Calculated properties

Within PW91, the (101) face of tetragonal CuO [P42/mmc] (10.2 Å thick film) is found to have a density of states within about 0.2 eV of the Fermi level of 0.609 states/eV per atom.
Within PW91, the (110) face of tetragonal HfTiC2 [P4/mmm] (8.9 Å thick film) is found to have a density of states within about 0.2 eV of the Fermi level of 0.173 states/eV per atom.
Within GGA-PBE, the (100) surface of rutile CrO2 [P42/mnm] (11.1 Å film) is found to have a density of states within about 0.2 eV of the Fermi level of 0.361 states/eV per atom, a spin polarisation near the Fermi level of 100 % and a largest spin moment on one atom of 2.231 μB.
The (110) surface of NbC [F-43m] (10.2 Å film) was studied in SCAN, where its density of states within about 0.2 eV of the Fermi level equals 0.377 states/eV per atom.
The (0001) face of trigonal TaGeSi [P3212] (13.4 Å thick film) was studied in DFT-LDA, where its density of states within about 0.2 eV of the Fermi level equals 0.627 states/eV per atom.
Cu3Au-type PtCu3 was studied in WC, where its density of states within about 0.2 eV of the Fermi level equals 0.417 states/eV per atom.
Within rev-vdW-DF2, the (11-20) face of rhombohedral HfZrCN [R3m] (4.9 Å thick film) is found to have a density of states within about 0.2 eV of the Fermi level of 0.416 states/eV per atom.
Within r²SCAN, monoclinic AlCu [C2/m] is found to have a density of states within about 0.2 eV of the Fermi level of 0.331 states/eV per atom.
The (110) face of tetragonal WGeSi [I4mm] (6.9 Å thick film) was studied in GGA-PBE, where its density of states within about 0.2 eV of the Fermi level equals 0.666 states/eV per atom.
Within GGA-PBE, the (10-10) face of hexagonal MoAl5 [P6322] (4.3 Å thick film) is found to have a density of states within about 0.2 eV of the Fermi level of 0.681 states/eV per atom.
Within GGA-PBEsol, the (100) face of white tin (Sn) (8.7 Å thick film) is found to have a density of states within about 0.2 eV of the Fermi level of 0.569 states/eV per atom.
The (110) face of tetragonal IrPd [P4/mmm] (7.8 Å thick film) was studied in GGA-PBE, where its density of states within about 0.2 eV of the Fermi level equals 1.420 states/eV per atom.